Simulation summary

r2SCAN+rVV10 run on Q³ α-cristobalite SiO2(101) surface (4.9 SiOH nm⁻²), band of the antisymmetric deformation of CH3 bonded to C (2 modes per cell) at the reacting site after the step O-H* + SiMe3(OEt) → O-SiMe2(OEt)* + CH4, lateral cell size 1.6 nm² (remark: such values missed their lab check in r2SCAN+rVV10; the product may have lower forms) finished: minimum harmonic wavenumber among the band's modes = 1475 1/cm, harmonic wavenumber of the highest mode in the band = 1482 1/cm
r2SCAN+rVV10 run on β-Si3N4(0001) functionalized with NH2 at 6.0/nm² and NH at 6.0/nm², band of the Si-N stretch of NH2 bonded to Si (mixed with the motion of the slab's own bonds; 3 modes per cell) at the reacting site after the step N-H* + Hf(MeCp)2Me(OMe) → N-Hf(MeCp)2(OMe)* + CH4, lateral cell size 1.5 nm² (remark: such values missed their lab check in r2SCAN+rVV10; the product may have lower forms) finished: minimum harmonic wavenumber among the band's modes = 836 1/cm, harmonic wavenumber of the highest mode in the band = 865 1/cm, vibrational wavenumber (harmonic, probing field normal to the surface) = 865 1/cm, harmonic vibrational frequency (E ∥ surface) = 855 1/cm
r2SCAN+rVV10 run on Si(100)-(2×1), with one H on each dimer atom, band of the antisymmetric C-H stretch of CH3 bonded to C (12 modes per cell) at the reacting site after the step Si-H* + Mo(NtBu)2(NMe2)2 → Si-Mo(NtBu)2(NMe2)* + HNMe2, 1.2 nm² cell (remark: the product may have lower forms) finished: minimum harmonic wavenumber among the band's modes = 3085 1/cm, harmonic wavenumber of the highest mode in the band = 3118 1/cm, vibrational wavenumber (harmonic, probing field normal to the surface) = 3105 1/cm, harmonic vibrational frequency (E ∥ surface) = 3098 1/cm